Within DFT-PBEsol, RhCsS$_2$ (space group C2/m, monoclinic) (remark: doubtful) is found to have a hole eff. mass (directional harmonic avg.) of 0.964 m_e.
Bi$_3$AgO$_4$Br$_2$ (space group Amm2, orthorhombic) was studied in vdW-DF3-opt1 (remark: doubtful), where its hole eff. mass (directional harmonic avg.) equals 3.599 m_e.
Within DFT-r2SCAN, AgSbHF$_5$ (space group I4mm, tetragonal) is found to have a hole eff. mass (directional harmonic avg.) of 1.452 m_e.
ZnAg$_2$GeS$_4$ (space group Pmn2$_1$, orthorhombic) was studied in vdW-DF2, where its hole eff. mass (directional harmonic avg.) equals 0.462 m_e.
ordered Si$_{0.5}$Ge$_{0.5}$C (space group Pmn2$_1$, orthorhombic) was studied in DFT-PBEsol, where its hole eff. mass (directional harmonic avg.) equals 0.621 m_e, its G$_H$ equals 132.9 GPa, its modulus of elasticity (Hill average) equals 322.9 GPa, its excess enthalpy over a mechanical mixture of P42/mnm SiC and P42/mnm GeC equals 15.63 meV per atom, its Poisson's ratio from the Hill-averaged bulk and shear moduli equals 0.215 and its estimated Vickers hardness (empirical correlation) equals 20.06 GPa.
AlSbO4 (space group Pnc2) was studied in DFT-r2SCAN, where its hole eff. mass (directional harmonic avg.) equals 2.149 m_e.
Within DFT-PBEsol, AuSc$_3$O$_6$ (space group P-1, triclinic) is found to have a hole eff. mass (directional harmonic avg.) of 1.687 m_e, a G$_H$ of 76.73 GPa, a modulus of elasticity (Hill average) of 201.2 GPa, a Poisson's ratio from the Hill-averaged bulk and shear moduli of 0.311 and a v$_L$ (polycrystal) of 6.670 km/s.
Within DFT-r2SCAN, GaVO4 (space group C2/m) is found to have a hole eff. mass (directional harmonic avg.) of 2.026 m_e.
Within DFT (LDA), YSc2AlInN5 (space group C2/m) (remark: doubtful) is found to have a hole eff. mass (directional harmonic avg.) of 0.727 m_e.
V$_2$Ca$_2$O$_7$ (space group C2/m, monoclinic) was studied in DFT-PBEsol (remark: doubtful), where its hole eff. mass (directional harmonic avg.) equals 3.855 m_e.
ordered PbS$_{0.5}$Se$_{0.25}$Te$_{0.25}$ (space group R-3m, rhombohedral) was studied in r²SCAN+rVV10 (remark: doubtful), where its hole eff. mass (directional harmonic avg.) equals 0.129 m_e.
ordered In$_{0.25}$Ga$_{0.75}$P$_{0.75}$Sb$_{0.25}$ (space group Pm, monoclinic) was studied in DFT-HSE06, where its hole eff. mass (directional harmonic avg.) equals 0.169 m_e.
Within DFT-PBEsol, Sn$_2$GeN$_4$ (space group Imma, orthorhombic) is found to have a hole eff. mass (directional harmonic avg.) of 0.829 m_e, a G$_H$ of 107.4 GPa, a modulus of elasticity (Hill average) of 270.8 GPa, a highest Gamma-point phonon wavenumber of the calculated cell of 762.9 cm^-1, a Poisson's ratio from the Hill-averaged bulk and shear moduli of 0.261 and an estimated Vickers hardness (empirical correlation) of 16.21 GPa.
Within vdW-DF2, RhCsSe$_2$ (space group P-3m1, trigonal) is found to have a hole eff. mass (directional harmonic avg.) of 1.410 m_e, a G$_H$ of 23.72 GPa, a modulus of elasticity (Hill average) of 60.33 GPa, a c$_{11}$ of 80.82 GPa and a c$_{12}$ of 27.04 GPa.
ordered Mg$_{0.8}$Cd$_{0.2}$Te (space group R3m, rhombohedral) was studied in DFT-PBEsol, where its hole eff. mass (directional harmonic avg.) equals 0.362 m_e, its G$_H$ equals 12.09 GPa, its modulus of elasticity (Hill average) equals 32.74 GPa, its c$_{11}$ equals 57.26 GPa and its c$_{12}$ equals 29.57 GPa.
Pb$_3$S$_2$Se (space group P2$_1$/m, monoclinic) was studied in WC, where its hole eff. mass (directional harmonic avg.) equals 0.120 m_e.
A free-standing 2D crystal of InLuI$_6$ (space group C2, monoclinic) (1L) was studied in r²SCAN+D3(BJ), where its hole eff. mass (directional harmonic avg.) equals 0.640 m_e.
Within LAK, TiZrMgO$_5$ (space group C2/m, monoclinic) (remark: doubtful) is found to have a hole eff. mass (directional harmonic avg.) of 1.755 m_e.
high tridymite (SiO$_2$) was studied in DFT-PBEsol (remark: doubtful), where its hole eff. mass (directional harmonic avg.) equals 1.456 m_e.
A sheet of Hf2ZrSn2S10 (space group Cm) (2 layers) was studied in r²SCAN+rVV10, where its hole eff. mass (directional harmonic avg.) equals 0.433 m_e.
Within DFT-r2SCAN, ZrHf$_2$N$_4$ (space group Cmcm, orthorhombic) (remark: doubtful: the gap is so narrow that the bands may be inverted) is found to have a hole eff. mass (directional harmonic avg.) of 0.733 m_e.
Within DFT (LDA), Pb3ZnSTe2Se (space group Pm) is found to have a hole eff. mass (directional harmonic avg.) of 0.133 m_e and an excess enthalpy over a mechanical mixture of Amm2 Pb$_3$ZnSTe$_3$ and Amm2 Pb$_3$ZnSSe$_3$ of 11.95 meV per atom.
Within DFT-r2SCAN, Cs$_2$BrClF$_{12}$ (space group R-3, rhombohedral) (remark: doubtful) is found to have a hole eff. mass (directional harmonic avg.) of 6.010 m_e.
SnKH (space group Ama2, orthorhombic) was studied in TASK, where its hole eff. mass (directional harmonic avg.) equals 0.866 m_e.
Within rev-vdW-DF2, HfNAt (space group Pmmn, orthorhombic) is found to have a hole eff. mass (directional harmonic avg.) of 0.271 m_e.
Within DFT-HSE06, a free-standing 2D crystal of InSrBF$_6$ (space group P1, triclinic) (N = 2 layers) (remark: doubtful) is found to have a hole eff. mass (directional harmonic avg.) of 2.319 m_e.
Al$_2$GaB$_2$N$_5$ (space group Imm2, orthorhombic) was studied in DFT-r2SCAN (remark: doubtful), where its hole eff. mass (directional harmonic avg.) equals 0.683 m_e.
Within DFT-r2SCAN, Al$_3$N$_2$As (space group Cmc2$_1$, orthorhombic) (remark: doubtful) is found to have a hole eff. mass (directional harmonic avg.) of 0.996 m_e.
Within SCAN, BeMgSi$_2$As$_2$P$_2$ (space group C2, monoclinic) is found to have a hole eff. mass (directional harmonic avg.) of 0.326 m_e and an excess enthalpy over a mechanical mixture of I-4 MgBeSi$_2$As$_4$ and I-4 MgBeSi$_2$P$_4$ of 5.995 meV per atom.
ZnYAsO (space group R-3m, rhombohedral) was studied in r²SCAN+D3(BJ)-ATM, where its hole eff. mass (directional harmonic avg.) equals 0.310 m_e.
Within DFT-PBEsol, Ag4Ta3NbO12 (space group Im-3m) is found to have a hole eff. mass (directional harmonic avg.) of 1.655 m_e, a G$_H$ of 89.35 GPa, a modulus of elasticity (Hill average) of 235.9 GPa, a highest Gamma-point phonon wavenumber of the calculated cell of 915.3 cm^-1, a Poisson's ratio from the Hill-averaged bulk and shear moduli of 0.320 and a v$_L$ (polycrystal) of 6.311 km/s.
ordered GeS$_{0.5}$Se$_{0.5}$ (space group P2$_1$/c, monoclinic) was studied in rev-vdW-DF2, where its hole eff. mass (directional harmonic avg.) equals 0.425 m_e.